DFT results

Compound, Symmetry, Case, Theory, Remark, Result
beta-Ga2O3, -, "complex of a H interstitial defect and a Fe-on-Ga substitution, charge 0, spin 2, on the Ga site with 6 O at a mean 2.00 Å, about C1 symmetry, nucleus: O with 3 Ga at 1.84 to 2.03 Å and 1 Fe at 2.17 Å, 2.17 Å from the atom with the most spin", DD-PBE0 on HSE06 geometries, "the sign means little, as η is near 1", nuclear quadrupole coupling constant of ¹⁷O 3.25 MHz
TaAl3, I4/mmm, "D022 structure, under a constant hydrostatic pressure of 8 GPa, in tension along [001], other stresses relaxed, stress and strain counted from the hydrostatic state", r2SCAN, -, separation of the tantalum–aluminum neighbours most extended by the load at 12.5% applied tensile strain 2.994 Å; separation of the tantalum–aluminum neighbours most extended by the load at 15% applied tensile strain 3.033 Å